{"compound": "vanadium tin selenide VSnSe4", "space_group": "P-3m1, trigonal", "system": "biaxially strained by -3.6% in the (0001) plane", "method": "LDA (VWN)", "near-E_F spin polarization [%]": 17.13, "maximum spin magnetic moment on a single atom [μB]": 0.788}
{"compound": "bismuth ruthenium iron oxide Bi2RuFeO6", "space_group": "R3, rhombohedral", "system": "under biaxial strain of +2% in the (0001) plane, other dimensions fixed", "method": "PBEsol", "near-E_F spin polarization [%]": 22.25, "maximum spin magnetic moment on a single atom [μB]": 3.640, "E(ε) − E(0) [meV atom⁻¹]": 10.96, "mean in-plane stress (negative in compression) [GPa]": 7.276}
{"compound": "Co", "space_group": "Fm-3m, cubic", "method": "r2SCAN", "remark": "doubtful", "near-E_F spin polarization [%]": -60.65}
{"compound": "delafossite PrCuO2", "system": "ε_[1-100] = -2%, uniaxial", "method": "PBE", "near-E_F spin polarization [%]": 100, "maximum spin magnetic moment on a single atom [μB]": 1.898, "σ (uniaxial, tension positive) [GPa]": -2.004}
{"compound": "zinc manganese silicide Zn2MnSi", "space_group": "Fm-3m, cubic", "system": "P = 12 GPa", "method": "LDA", "near-E_F spin polarization [%]": -63.11, "maximum spin magnetic moment on a single atom [μB]": 2.360}